Simulation summary

PET-OMat-S+D3(BJ) (machine-learned potential) run on Nb2Os3Sn2 in R3m, -2% uniaxial strain along [0001] finished: energy relative to the unstrained cell = 5.416 meV/atom, uniaxial stress, positive in tension = -5.040 GPa
HSE06 run on Ni4Pt5Cu in P4/mmm finished: net moment = 0.60 μB/atom
r2SCAN run on Cu3SbS4 in P-43m, P-43m order finished: density of states within about 0.4 eV of the Fermi level = 0.295 states/eV per atom
HSE12s run on BeO2 in Pa-3 finished: calculated band gap = 7.43 eV
WC run on ScHfAs in P4/nmm finished: calculated band gap = 0.00 eV
PBEsol run on Ag2CuIn2 in C2/m, +1.5% biaxial strain in the (010) plane finished: density of states within about 0.2 eV of the Fermi level = 0.297 states/eV per atom, energy relative to the unstrained cell = 3.211 meV/atom, mean in-plane stress, positive in tension = 1.823 GPa
SevenNet-0 (machine-learned potential) run on cobaltic oxide in Ia-3, on the lattice of Mn2O3 (remark: without LO-TO splitting) finished: top optical phonon = 391 cm-1
GFN1-xTB (tight binding) run on W3MoS8 in Imm2, -3% biaxial strain in the (010) plane (remark: doubtful: it relaxed to a cell whose proportions differ from the given one's by over 8%) finished: mean electron mass = 0.90 m_e
r2SCAN run on La4FeAg2 in C2/m, at 6 GPa finished: volume = 24.1 Å³/atom
r2SCAN+D3(BJ) run on O1-nickel dioxide in P-3m1, +3% uniaxial strain along [0001] finished: mean electron mass = 0.89 m_e
HSE06 run on Ti4NbGa3 in I4/mmm finished: calculated band gap = 0.00 eV
vdW-DF2 run on NiCo3 in P4/mmm finished: volume = 11.8 Å³/atom
PBEsol run on Fe4PdMn4 in I4/mmm (remark: doubtful) finished: volume = 10.9 Å³/atom
r2SCAN+D3(BJ) run on C14H8Te2 in P21/c (remark: doubtful: two programs disagree under rVV10) finished: lattice constant b = 6.385 Å, mean distance from the Te site to its 2 nearest neighbours = 2.082 Å
r2SCAN+D3(BJ) run on Ag2TeBr6 in R-3, R3 order with 67% unlike pairs finished: calculated band gap = 2.17 eV
PBEsol run on CoGe2 in C2/m finished: mean distance from the Co site to its 11 nearest neighbours = 2.637 Å